First-principles data

| compound | symmetry | system | theory | result |
|---|---|---|---|---|
| rhombohedral CdFeOS | R3m, #160 | uniaxial ε_[0001] = -1.5%, ε$_⊥$ = 0 | PBEsol | avg. NN distance r$_{NN}$ 2.290 Å; minimum distance from Fe to its nearest neighbors 2.228 Å; maximum first-shell Fe–neighbour separation r$_{max}$ 2.357 Å |
| trigonal NbWS$_3$Se | P3m1, #156 | (0001)-plane biaxial strain: +2%, cell clamped out of plane | PBE+D3(BJ) | avg. NN distance r$_{NN}$ 2.470 Å; minimum distance from S to its nearest neighbors 2.444 Å; maximum first-shell S–neighbour separation r$_{max}$ 2.451 Å |
| rhombohedral WTiCGe | R3m, #160 | lattice parameters set to WTiCSi values | PBE | avg. NN distance r$_{NN}$ 2.253 Å; average Ge-site bond length (12 nearest neighbors) 2.909 Å |
| Ga2S2Se | P-3m1 | on the lattice of Al2S2Se | PBE+D3(BJ) | avg. NN distance r$_{NN}$ 2.313 Å; average Ga-site bond length (4 nearest neighbors) 2.329 Å |
| In$_6$SSe$_2$Te$_6$ | - | two-dimensional structure, lattice parameters set to Sb$_6$SSe$_2$Te$_6$ values | PBE | avg. NN distance r$_{NN}$ 2.843 Å; geometric thickness (center to center of the outermost atoms) 6.841 Å; average In-site bond length (6 nearest neighbors) 2.981 Å |
| rhombohedral Cu$_3$Rh | R$\bar{3}$m, #166 | lattice parameters set to Ru$_3$Rh values | PBE | avg. NN distance r$_{NN}$ 2.675 Å; average Cu-site bond length (12 nearest neighbors) 2.692 Å |
| trigonal Sn$_2$Si$_6$C$_5$Ge$_3$ | P3m1, #156 | strained +1.5% in shear between [1$\bar{1}$00] and [0001] | rev-vdW-DF2 | avg. NN distance r$_{NN}$ 2.064 Å; minimum distance from Si to its nearest neighbors 1.901 Å; maximum first-shell Si–neighbour separation r$_{max}$ 2.437 Å |
| HfSnSe$_4$ | - | two-dimensional structure, isotropic in-plane strain of -0.5% | PBEsol | avg. NN distance r$_{NN}$ 2.671 Å; geometric thickness (center to center of the outermost atoms) 3.196 Å; minimum distance from Hf to its nearest neighbors 2.659 Å; maximum first-shell Hf–neighbour separation r$_{max}$ 2.681 Å |
| tetragonal CoFe$_2$Ni | P4/mmm, #123 | lattice parameters set to CoPd$_2$Ni values | PBE | avg. NN distance r$_{NN}$ 2.637 Å; average Fe-site bond length (12 nearest neighbors) 2.659 Å |
| trigonal Ge$_2$SeTe | P3m1, #156 | uniaxial ε_[11$\bar{2}$0] = +1.5%, ε$_⊥$ = 0 | PBEsol | avg. NN distance r$_{NN}$ 2.750 Å; minimum distance from Te to its nearest neighbors 2.813 Å; maximum first-shell Te–neighbour separation r$_{max}$ 3.114 Å |
| monoclinic MgZn$_3$S$_2$Se$_2$ | Pm, #6 | strained +1.2% in shear between [001] and [100] | PBE | avg. NN distance r$_{NN}$ 2.412 Å; minimum distance from Mg to its nearest neighbors 2.444 Å; maximum first-shell Mg–neighbour separation r$_{max}$ 2.535 Å |
| trigonal LiCaVF$_6$ | P$\bar{3}$1c, #163 | lattice parameters set to LiCaInF$_6$ values | PBE | avg. NN distance r$_{NN}$ 2.034 Å; average V-site bond length (6 nearest neighbors) 1.973 Å |
| SbVN$_2$Cl$_2$ | - | two-dimensional structure, isotropic in-plane strain of -1.6% | PBEsol | avg. NN distance r$_{NN}$ 2.233 Å; geometric thickness (center to center of the outermost atoms) 6.326 Å; minimum distance from Cl to its nearest neighbors 2.586 Å; maximum first-shell Cl–neighbour separation r$_{max}$ 2.834 Å |
| cubic MnPtAs | F$\bar{4}$3m, #216 | lattice parameters set to MnPtSb values | PBE | avg. NN distance r$_{NN}$ 2.697 Å; average As-site bond length (4 nearest neighbors) 2.697 Å |
| cubic SrBr$_2$ (strontium bromide) | Fm$\bar{3}$m, #225 | lattice parameters set to SrCl$_2$ values | PBE | avg. NN distance r$_{NN}$ 3.048 Å; average Br-site bond length (4 nearest neighbors) 3.048 Å |
| tetragonal EuMnBi$_2$ | P4/nmm, #129 | lattice parameters set to CaMnBi$_2$ values | PBEsol | avg. NN distance r$_{NN}$ 3.004 Å; average Eu-site bond length (12 nearest neighbors) 3.401 Å |
| ZrSeTe | - | two-dimensional structure | PBE | avg. NN distance r$_{NN}$ 2.796 Å; geometric thickness (center to center of the outermost atoms) 3.761 Å; a 3.819 Å; length of lattice vector b 6.596 Å; average Zr-site bond length (6 nearest neighbors) 2.832 Å |
| PbZrO3 | P4mm | +2% biaxial strain in the (001) plane, other dimensions held | PBEsol | avg. NN distance r$_{NN}$ 2.152 Å; minimum distance from Zr to its nearest neighbors 1.980 Å; maximum first-shell Zr–neighbour separation r$_{max}$ 2.274 Å |
| trigonal SnNbS$_4$ | P3m1, #156 | lattice parameters set to SnPtS$_4$ values | r2SCAN+D3(BJ) | avg. NN distance r$_{NN}$ 2.529 Å; average Nb-site bond length (6 nearest neighbors) 2.513 Å |
| monoclinic Ag$_2$PbSnS$_4$ | C2/m, #12 | uniaxial ε_[100] = +1.6%, ε$_⊥$ = 0 | PBEsol | avg. NN distance r$_{NN}$ 2.683 Å; minimum distance from Ag to its nearest neighbors 2.648 Å; maximum first-shell Ag–neighbour separation r$_{max}$ 2.735 Å |
| MoVS4 | P-6m2 | +1.5% biaxial strain in the (0001) plane, other dimensions held | PBE+D3(BJ) | avg. NN distance r$_{NN}$ 2.384 Å; minimum distance from Mo to its nearest neighbors 2.408 Å; maximum first-shell Mo–neighbour separation r$_{max}$ 2.408 Å |
| rhombohedral Cs$_2$ZnSeSO$_6$ | R$\bar{3}$m, #166 | (0001)-plane biaxial strain: +1%, cell clamped out of plane | PBEsol | avg. NN distance r$_{NN}$ 1.958 Å; minimum distance from Cs to its nearest neighbors 3.104 Å; maximum first-shell Cs–neighbour separation r$_{max}$ 3.779 Å |
| tetragonal Pt$_5$Co$_4$Pd | P4/m, #83 | lattice parameters set to Fe$_5$Co$_4$Pd values | PBEsol | avg. NN distance r$_{NN}$ 2.432 Å; average first-shell bond length around the Pt site 2.609 Å |
| tetragonal InGa$_3$Sb$_4$ | P$\bar{4}$m2, #115 | - | PBEsol | avg. NN distance r$_{NN}$ 2.677 Å; a 4.398 Å; lattice parameter c 12.44 Å; average Sb-site bond length (4 nearest neighbors) 2.695 Å |
| orthorhombic Sr$_2$Ca$_2$As$_2$O | Imm2, #44 | lattice parameters set to Sr$_2$Ca$_2$Sb$_2$O values | PBEsol | avg. NN distance r$_{NN}$ 2.705 Å; average As-site bond length (9 nearest neighbors) 3.354 Å |
| orthorhombic Ti$_3$Co$_2$Ni$_2$Si$_5$ | Pmm2, #25 | (001)-plane biaxial strain: +3%, cell clamped out of plane | PBE | avg. NN distance r$_{NN}$ 2.415 Å; minimum distance from Ti to its nearest neighbors 2.400 Å; maximum first-shell Ti–neighbour separation r$_{max}$ 3.044 Å |
| SnSi2O6 | C2 | on the lattice of GeSi2O6 | PBEsol | avg. NN distance r$_{NN}$ 1.659 Å; average Sn-site bond length (4 nearest neighbors) 1.933 Å |
| monoclinic In$_2$ScAlN$_4$ | Pm, #6 | lattice parameters set to In$_2$GaAlN$_4$ values | PBE | avg. NN distance r$_{NN}$ 1.995 Å; average Sc-site bond length (4 nearest neighbors) 2.094 Å |
| monoclinic Fe$_5$Ni$_3$ | C2, #5 | uniaxial ε_[010] = -4.5%, ε$_⊥$ = 0 | PBEsol | avg. NN distance r$_{NN}$ 2.386 Å; minimum distance from Fe to its nearest neighbors 2.356 Å; maximum first-shell Fe–neighbour separation r$_{max}$ 2.574 Å |
| Nb2AsP | Imm2 | +3% uniaxial strain along [010], other dimensions held | PBEsol | avg. NN distance r$_{NN}$ 2.563 Å; minimum distance from Nb to its nearest neighbors 2.528 Å; maximum first-shell Nb–neighbour separation r$_{max}$ 2.635 Å |
| monoclinic CdAuP$_3$ | C2/m, #12 | (010)-plane biaxial strain: -3%, cell clamped out of plane | PBEsol | avg. NN distance r$_{NN}$ 2.289 Å; minimum distance from P to its nearest neighbors 2.176 Å; maximum first-shell P–neighbour separation r$_{max}$ 2.560 Å |
| rhombohedral Ru$_4$GeSi$_3$ | R3, #146 | lattice parameters set to Co$_4$GeSi$_3$ values | PBE | avg. NN distance r$_{NN}$ 2.319 Å; average Ru-site bond length (13 nearest neighbors) 2.565 Å |